Calculated properties

According to HISS, Ni₄Co in #87 (sheared by +1.5% between the [110] and [001] axes) has a net magnetization of 1.0 μ_B/atom.